Within r2SCAN, an O atom (bonded to 1 In, 1 Ga and 1 Zn; 1.90 Å from the defect) at interstitial H (charge -1; as a hydroxyl; nearest metals Zn at 2.4 Å, Zn at 2.5 Å, Zn at 2.6 Å, In at 3.1 Å and Ga at 3.3 Å) in low-density a-InGaZnO4 (ρ = 5.24 g/cm³) (remark: such values missed their lab check; a learned potential made the glass; metals trap two of the electrons, and in HSE06 such forms are almost never as stable as charge +1; includes a lasting rearrangement of the glass) is found to have a ¹⁷O QCC (C_Q) of -3.56 MHz and a η (EFG) of 0.82. Within HSE06 on r²SCAN geometries, an O atom (bonded to 1 In and 2 Zn at 1.89 to 2.06 Å) in amorphous In-Ga-Zn oxide (In:Ga:Zn = 2:1:1) (defect-free, quenched sample 7) (remark: such values missed their lab check; a learned potential made the glass) is found to have a ¹⁷O QCC (C_Q) of 4.08 MHz. Within LAK on r²SCAN geometries, an O atom (bonded to 2 In and 1 Ga; 3.38 Å from the defect) at interstitial H (charge -1; as a hydroxyl; nearest metals Zn at 2.5 Å, Ga at 2.9 Å, In at 2.9 Å, Ga at 2.9 Å and In at 3.0 Å) in amorphous In-Ga-Zn oxide (In:Ga:Zn = 3:1:2) (remark: such values missed their lab check; a learned potential made the glass; it may ionize in a larger cell; metals trap two of the electrons, and in HSE06 such forms are almost never as stable as charge +1) is found to have a ¹⁷O QCC (C_Q) of 5.31 MHz. An O atom (bonded to 2 In and 1 Ga at 1.85 to 2.23 Å) in a-InGaZnO (In:Ga:Zn = 10:1:1) (melt-quench model no. 3, without defects) was studied in r2SCAN (remark: such values missed their lab check; a learned potential made the glass), where its ¹⁷O QCC (C_Q) equals 3.66 MHz and its η (EFG) equals 0.70.